First-principles data

At the hybrid DFT (HSE06) level, In$_\text{Cd}$ in Cd3 Se7 Zn4 (space group R3) (1/6 substitution) shows a calculated largest gap near E$_F$ of 1.590 eV and a calculated energy gap between occupied and unoccupied states of 0.000 eV.